DFT results

monoclinic W2S3O3 (C2/m, No. 12)
functional: DFT-PBEsol
volume per atom: 20.5 Å3/atom

CdSiN2 (I-42d), -2.4% biaxial strain in the (001) plane
functional: DFT (LDA)
volume per atom: 11.2 Å3/atom

hexagonal FrLuO2 (P63/mmc, No. 194)
functional: DFT-r2SCAN
volume per atom: 18.5 Å3/atom

orthorhombic SnGe4Si (Imm2, No. 44), under 3 GPa
functional: MACE-MPA-0 (machine-learned potential)
volume per atom: 23.6 Å3/atom

monoclinic TiZr5 (C2/m, No. 12)
functional: r²SCAN-L
volume per atom: 22.1 Å3/atom

rhombohedral Rb2KAu3Bi2 (R-3m, No. 166), under 2 GPa
functional: DFT-PBEsol
volume per atom: 29.6 Å3/atom

rhombohedral TaNbCuAl3 (R3m, No. 160), -2% uniaxial deformation along [1-100]
functional: DFT-HSE06
volume per atom: 14.7 Å3/atom

monoclinic KHS (potassium sulfhydrate) (P21/m, No. 11)
functional: r²SCAN+D3(BJ)
volume per atom: 22.4 Å3/atom